First-principles data

GaAs (Pa-3), on the lattice of InAs / LDA / B_0: 25 GPa; vs observed: unstrained GaAs (cubic, F-43m): bulk modulus 75 GPa